When tetragonal BaPd2Sb2 (P4/nmm) (at the r2SCAN equilibrium geometry) is calculated with PBEsol + Boltzmann transport with a constant mean free path (remark: the same calculation in r2SCAN missed its lab check; so anisotropic that a polycrystal's value can lie far from the mean), the apparent charge-carrier density from the modulus of the mean Hall constant at 295 K is 3.18 ×10²² cm⁻³ and the Hall mobility per nm of mean free path at 295 K is 1.11 cm²/Vs.

When LaPdSn2 (Cmcm) (r2SCAN structure, axes a < c < b) is calculated with PBEsol + Boltzmann transport with a constant mean free path (remark: the same calculation in r2SCAN missed its lab check; so anisotropic that a polycrystal's value can lie far from the mean), the apparent charge-carrier density from the modulus of the mean Hall constant at 295 K is 2.10 ×10²² cm⁻³ and the Hall mobility per nm of mean free path at 295 K is 1.59 cm²/Vs.

We ran HSE06 + Boltzmann transport with a constant mean free path on D8m W5Si3 (at the r2SCAN equilibrium geometry) (remark: the same calculation in r2SCAN missed its lab check) and found that its apparent charge-carrier density from the modulus of the mean Hall constant at 295 K is 1.97 ×10²² cm⁻³ and its Hall mobility per nm of mean free path at 295 K is 1.88 cm²/Vs.

When orthorhombic YAlGe (Cmcm) (geometry optimized at the r²SCAN level, axis convention a < c < b) is calculated with PBEsol + Boltzmann transport with a constant mean free path (remark: the same calculation in r2SCAN missed its lab check; so anisotropic that a polycrystal's value can lie far from the mean), the apparent charge-carrier density from the modulus of the mean Hall constant at 295 K is 1.59 ×10²² cm⁻³ and the Hall mobility per nm of mean free path at 295 K is 1.89 cm²/Vs.

When anti-CdI2-type Ti2O (at the r2SCAN equilibrium geometry) is calculated with LAK + Boltzmann transport with a constant mean free path (remark: the same calculation in r2SCAN missed its lab check), the apparent charge-carrier density from the modulus of the mean Hall constant at 295 K is 2.51 ×10²² cm⁻³ and the Hall mobility per nm of mean free path at 295 K is 1.54 cm²/Vs.

We ran r²SCAN+SOC + Boltzmann transport with a constant mean free path on orthorhombic ZrCuGe (Pnma) (r2SCAN-relaxed structure, b < a < c) (remark: the same calculation in r2SCAN missed its lab check) and found that its apparent charge-carrier density from the modulus of the mean Hall constant at 295 K is 2.35 ×10²² cm⁻³ and its Hall mobility per nm of mean free path at 295 K is 1.32 cm²/Vs.

We ran r²SCAN+SOC + Boltzmann transport with a constant mean free path on cubic Y3PbC (Pm-3m) (at the r2SCAN equilibrium geometry) (remark: the same calculation in r2SCAN missed its lab check) and found that its apparent charge-carrier density from the modulus of the mean Hall constant at 295 K is 0.943 ×10²² cm⁻³ and its Hall mobility per nm of mean free path at 295 K is 3.04 cm²/Vs.

We ran LAK + Boltzmann transport with a constant mean free path on rhombohedral Li3In2 (R-3m) (at the r2SCAN equilibrium geometry) (remark: the same calculation in r2SCAN missed its lab check) and found that its apparent charge-carrier density from the modulus of the mean Hall constant at 295 K is 1.71 ×10²² cm⁻³ and its Hall mobility per nm of mean free path at 295 K is 2.13 cm²/Vs.

When HfRhSi (Pnma) (r2SCAN structure, axes b < a < c) is calculated with HSE06 + Boltzmann transport with a constant mean free path (remark: the same calculation in r2SCAN missed its lab check), the apparent charge-carrier density from the modulus of the mean Hall constant at 295 K is 9.02 ×10²² cm⁻³ and the Hall mobility per nm of mean free path at 295 K is 0.410 cm²/Vs.

When Nb5Sb4 (I4/m) (r2SCAN structure) is calculated with r²SCAN+SOC + Boltzmann transport with a constant mean free path (remark: the same calculation in r2SCAN missed its lab check), the apparent charge-carrier density from the modulus of the mean Hall constant at 295 K is 1.04 ×10²² cm⁻³ and the Hall mobility per nm of mean free path at 295 K is 2.28 cm²/Vs.

When cubic Pt3Ga7 (Im-3m) (at the r2SCAN equilibrium geometry) is calculated with PBEsol + Boltzmann transport with a constant mean free path (remark: the same calculation in r2SCAN missed its lab check; the mean Hall coefficient's sign depends on the scattering that is assumed), the apparent charge-carrier density from the modulus of the mean Hall constant at 295 K is 2.34 ×10²² cm⁻³ and the Hall mobility per nm of mean free path at 295 K is 1.55 cm²/Vs.

When beta-LiPb (Pm-3m) (at the r2SCAN equilibrium geometry) is calculated with r²SCAN+SOC + Boltzmann transport with a constant mean free path (remark: the same calculation in r2SCAN missed its lab check; the lattice has imaginary phonons at 295 K in one or more functionals), the apparent charge-carrier density from the modulus of the mean Hall constant at 295 K is 9.98 ×10²² cm⁻³ and the Hall mobility per nm of mean free path at 295 K is 0.602 cm²/Vs.

When hexagonal MoAl5 (P6322) (at the r2SCAN equilibrium geometry) is calculated with PBEsol + Boltzmann transport with a constant mean free path (remark: the same calculation in r2SCAN missed its lab check), the apparent charge-carrier density from the modulus of the mean Hall constant at 295 K is 1.94 ×10²² cm⁻³ and the Hall mobility per nm of mean free path at 295 K is 1.26 cm²/Vs.

We ran r²SCAN + Boltzmann transport with a constant mean free path on tetragonal YC2 (I4/mmm) (at the r2SCAN equilibrium geometry) (remark: this method missed its lab check) and found that its apparent charge-carrier density from the modulus of the mean Hall constant at 295 K is 2.47 ×10²² cm⁻³ and its Hall mobility per nm of mean free path at 295 K is 2.37 cm²/Vs.

We ran HSE06 + Boltzmann transport with a constant mean free path on monoclinic YCBr (C2/m) (r2SCAN-relaxed structure, b < a < c) (remark: the same calculation in r2SCAN missed its lab check; without dispersion, so weakly bound layers or chains may lie too far apart; so anisotropic that a polycrystal's value can lie far from the mean; numerically unsure, as it hardly conducts in one direction) and found that its apparent charge-carrier density from the modulus of the mean Hall constant at 295 K is 1.06 ×10²² cm⁻³.

We ran PBEsol + Boltzmann transport with a constant mean free path on simple cubic Sb (at the r2SCAN equilibrium geometry) (remark: the same calculation in r2SCAN missed its lab check; without dispersion, so weakly bound layers or chains may lie too far apart; the lattice has imaginary phonons at 295 K in one or more functionals) and found that its apparent charge-carrier density from the modulus of the mean Hall constant at 295 K is 63.4 ×10²² cm⁻³ and its Hall mobility per nm of mean free path at 295 K is 0.143 cm²/Vs.